Calculated properties

formula	theory	remark	C-F distance in the transition state (breaking bond) [Å]	magnitude of the transition state's imaginary frequency (rigid slab) [cm-1]	net Bader charge on the adsorbate in the transition state [e]	zero-point correction to the forward barrier [eV]
dissociation of adsorbed OCFO into adsorbed CO₂ and F on Ir(100)	rev-vdW-DF2	the saddle is mainly another motion than the bond's breaking	1.40	69	-0.59	-0.04